According to CCSD(T)-corrected RPA+rSE//r2SCAN+rVV10, AlCl3 adsorbed on low-cristobalite SiO2(101) with a surface OCH3 density of 4.9 nm⁻² (undissociated, 0.61 molecules/nm²) (remark: not checked against measurements; counts from the monomer, though the vapour can be largely dimers; at best metastable, as a reacted form is lower in r2SCAN+rVV10) has an adsorption energy, negative when adsorption is favourable of -1.63 eV.
According to rev-vdW-DF2, PhEt adsorbed on Ru(0001) (PhEt: ethylbenzene) (remark: this method missed its lab check) has a surface binding energy of the adsorbate, E_b (negative if bound) of -2.62 eV and a formation energy relative to CH4(g) and H2(g) of 4.88 eV.
According to r2SCAN+rVV10, F adsorbed on Ge(111):H, one H per top Ge atom (coverage of 0.80 nm⁻²) (remark: not checked against measurements; a self-trapped state could be lower; the gap nearly closes, so it's sensitive to the cell and method; at best metastable, as a reacted form is lower in r2SCAN+rVV10) has an adsorption energy, negative when adsorption is favourable of -2.88 eV and an E_ad referenced to 0.5 F2 of -2.02 eV.
At the r2SCAN+rVV10 level, MoF6 adsorbed on freestanding graphene (undissociated, 0.77 molecules/nm²) (remark: not checked against measurements) shows an adsorption energy, negative when adsorption is favourable of -0.61 eV.